Calculated properties

GW (G₀W₀@HSE06) gives CCl2F2 (Fdd2) a calculated direct gap Eg,dir of 10.44 eV.